DFT results

r²SCAN ΔSCF on r²SCAN+rVV10 geometries predicts that a surface Mo atom (bonded to O and 10 Mo, and to C of the adsorbate; 1.1 Å below the adsorbate-free surface's top heavy atom; one of 2 alike) beside reacted AlMe3 (split into C2H6Al (on O) and CH3 (on Mo)) on half-monolayer (2×1) phase of O in triply coordinated sites on Mo(110) (coverage 0.89 per nm²) (remark: its lab check passed, but had no case like this; other products may be lower) has a binding energy of the Mo 3d5/2 photoemission line (zero at the Fermi level, calibrated using one measured line) of 228.16 eV, a Mo 3d5/2 binding energy shift relative to the substrate peak of 0.26 eV, an initial-state contribution to the Mo 3d5/2 core-level shift relative to the substrate peak of 0.35 eV and a final-state component of the Mo 3d5/2 CLS (referenced to the substrate line) of -0.09 eV.